Pb2GeSn [P-4m2] by vdW-DF-cx -> near-Fermi-level density of states (DOS, window half-width ≈ 0.2 eV) 0.210 states/eV per atom, mean magnitude of the group velocity on the Fermi surface 6.405 10⁵ m/s, Hill-averaged shear modulus GH 14.67 GPa, VRH-averaged elastic modulus E 38.88 GPa, elastic tensor component C11 59.04 GPa, elastic tensor component C12 20.91 GPa
ordered ZnS0.2Se0.8 [R3m, No. 160], (0001) biaxial strain, ε = +0.5% by PBE+D3(BJ) -> conduction-band effective mass 0.12 m0